Calculated properties

DFT-r2SCAN run on orthorhombic sodium mercury arsenide (NaHgAs) (space group Pnma) finished: crystal density = 7.14 g/cm^3, signed distance to the hull of all other phases (positive above) = 23 meV/atom, atomization energy per atom = 1.80 eV/atom, Fermi-level density of states = 0.05 per eV per atom
DFT-r2SCAN run on Lu2Zn2O5 (space group C2/m) finished: volume per atom = 13.5 Å³/atom
r2SCAN+rVV10 run on monoclinic LaHfSbO5 (space group P21/c) finished: crystal density = 7.81 g/cm^3, signed distance to the hull of all other phases (positive above) = 75 meV/atom, atomization energy per atom = 6.57 eV/atom
DFT-r2SCAN run on rhombohedral ordered In0.5Al1.5O3 (space group R3) finished: theoretical band-gap energy = 4.49 eV